Calculated properties

| compound | symmetry | method | result |
|---|---|---|---|
| Sr₃CaBr₆Cl₂ | C2/m | r2SCAN+rVV10 | abs(C_Q) for Cl 7.09 MHz; highest ν_NQR(Cl) 3.76 MHz |
| Ta₄Nb₄W | I4/mmm | r²SCAN | abs(C_Q) for Nb 7.41 MHz; highest ν_NQR(Nb) 1.22 MHz; electric field gradient V_zz at W -1.68 ×10²¹ V/m²; η_Q(W) 0.00 |
| CaCuSi2 | P21/m | r²SCAN | abs(C_Q) for Cu 13.5 MHz; highest ν_NQR(Cu) 7.38 MHz |
| Ba₂Mn(OH)₆ | P2₁/c | r2SCAN+U | abs(C_Q) for Mn 44.7 MHz; highest ν_NQR(Mn) 13.0 MHz |
| Sc₂CrFe₃ | P6₃/mmc | r²SCAN | abs(C_Q) for Cr 18.4 MHz; highest ν_NQR(Cr) 9.21 MHz; electric field gradient V_zz at Fe -3.98 ×10²¹ V/m²; η_Q(Fe) 0.18 |
| LaNbO₄ | I4₁/amd | r²SCAN | abs(C_Q) for Nb 93.7 MHz; highest ν_NQR(Nb) 15.6 MHz; electric field gradient V_zz at O 0.95 ×10²¹ V/m²; η_Q(O) 0.34; abs(C_Q) for O 0.586 MHz; highest ν_NQR(O) 0.172 MHz |
| Rb₂BiHBr₆ | Cm | r2SCAN+rVV10 | abs(C_Q) for Bi 62.0 MHz; highest ν_NQR(Bi) 10.3 MHz; electric field gradient V_zz at H 0.66 ×10²¹ V/m²; η_Q(H) 0.01; abs(C_Q) for H 0.046 MHz; highest ν_NQR(H) 0.034 MHz |
| Mg₂RuIn | Immm | r²SCAN | abs(C_Q) for Ru 37.9 MHz; highest ν_NQR(Ru) 10.8 MHz; electric field gradient V_zz at In -17.7 ×10²¹ V/m²; η_Q(In) 0.77; abs(C_Q) for In 330 MHz; highest ν_NQR(In) 52.3 MHz |